At the LAK on r²SCAN geometries level, an O atom (bonded to 1 In and 3 Zn; 3.26 Å from the defect) at interstitial H (charge -1; as H on metal; nearest metals Zn at 1.7 Å, In at 1.8 Å, Ga at 3.0 Å, Zn at 3.0 Å and Ga at 3.5 Å) in a-InGaZnO$_4$ (cooling rate 270 K/ps) (remark: such values missed their lab check; a learned potential made the glass; usually not the lowest form at this charge) shows a NQCC C_Q for ¹⁷O of 3.34 MHz.